Calculated properties

Task: estimate the HSE06@PBE result for rhombohedral ordered Ge1.5Si1.5N4 in No. 146 (+0.5% uniaxial deformation along [0001]).
Answer: calculated direct band gap 4.401 eV

Task: estimate the DFT-PBEsol result for TiNi2Al in Fm-3m.
Answer: lowest zone-center optical phonon frequency (negative if imaginary) 117.6 cm⁻¹

Q: What does DFT-PBE give for monoclinic Cu2NiPt in No. 12?
A: The isotropic aggregate V_S is 2.359 km s⁻¹ and the Debye temperature from elastic wave velocities is 337.8 K.

Task: estimate the DFT-PBEsol result for LiMg2 in P63/mmc (remark: doubtful).
Answer: density of states within about 0.2 eV of the Fermi energy 0.384 states/eV per atom

Q: What does PBE+D3(BJ) give for trigonal ordered Ga0.625Al0.375Se in No. 156 (+3% (0001) biaxial strain)?
A: The hole eff. mass (directional harmonic avg.) is 0.205 m_e, the strain energy per atom is 13.80 meV atom⁻¹ and the mean in-plane stress σ_∥ (positive = tensile) is 2.998 GPa.

Task: estimate the PET-OMAD-S (machine-learned potential) result for tetragonal CuScSe4Zn2 in No. 121 (-2% (001) biaxial strain).
Answer: mean atomic volume 23 Å³/atom

Task: estimate the PBE0@PBE result for orthorhombic S2SeZn3 in No. 44 (-1% (010) biaxial strain).
Answer: calculated bandgap 3.7 eV

Q: What does DFT-PBEsol give for WMo in R-3m (at 12 GPa)?
A: The a-axis lattice constant is 2.924 Å, the cell parameter along the c axis is 12.37 Å, the ρ_calc is 15.21 g/cm³, the mean nearest-neighbour distance is 2.665 Å, the min. W–1NN distance is 2.665 Å and the maximum first-shell bond length around tungsten is 2.924 Å.

Q: What does PET-OMAD-S (machine-learned potential) give for monoclinic CdIn2Sb4Sn in No. 8 (+1.5% (001) biaxial strain)?
A: The mean atomic volume is 35 Å³/atom.

Q: What does DFT-PBEsol give for cubic Pt3V in No. 221 (remark: doubtful)?
A: The Fermi-surface average of v_F is 2.532 10⁵ m/s.

Task: estimate the PBE+D3(BJ) result for Mo2SSe2Te in Cm (+1.2% uniaxial strain along [001]).
Answer: calculated bandgap 0.5 eV

Task: estimate the PBE+D3(BJ) result for monoclinic ordered Mg0.6Zn0.4O in No. 12 (+1.6% (001) biaxial strain).
Answer: calculated bandgap 2.4 eV

Task: estimate the PET-OMAD-S (machine-learned potential) result for orthorhombic ordered Zr0.5Hf0.5Si in No. 47 (remark: without LO-TO splitting).
Answer: top zone-centre optical mode 348 cm⁻¹

Q: What does DFT-PBE give for Ag2ClBr in R-3m (+3% biaxial strain in the (0001) plane, other dimensions held)?
A: The mean nearest-neighbour distance is 2.905 Å, the min. Cl–1NN distance is 2.890 Å and the maximum first-shell bond length around chlorine is 2.890 Å.

Task: estimate the GFN1-xTB (tight binding) result for trigonal ordered In0.75Ga0.25P in No. 156 (+2% uniaxial deformation along [1-100]).
Answer: strain energy per atom 2.439 meV atom⁻¹ and uniaxial tensile stress (negative in compression) 1.551 GPa

Q: What does MS2 give for LuYO3 in P3m1?
A: The calculated direct band gap is 4.375 eV.